- 3C-SiC (F-43m), (110) face, H-passivated thin film, t = 9.3 Å: r2SCAN meta-GGA electron affinity 2.86 eV
- tetragonal Na4SnS4 (P-42_1c), (001) face, thickness t = 13.9 Å: DFT-LDA electron affinity 4.14 eV
- InGaO3 (R3c), (11-20) surface, 5.3 Å film: DFT (PBE) electron affinity 5.42 eV
- trigonal Mg3SSeTe (P3m1), (11-20) face, thickness t = 4.3 Å: DFT (PBEsol) electron affinity 3.15 eV